DFT results

r²SCAN+rVV10 run on SiI4 on a clean germanium (100) surface, p(2×2) reconstruction with asymmetric (buckled) dimers, coverage 0.78 per nm², intact (remark: partly dissociated, with a bond stretched by over 18%; at best metastable, as a reacted form is lower in r2SCAN+rVV10) finished: shortest bond from adsorbate I to surface Ge = 2.63 angstrom, largest change in I-Si bond length on adsorption = 0.541 angstrom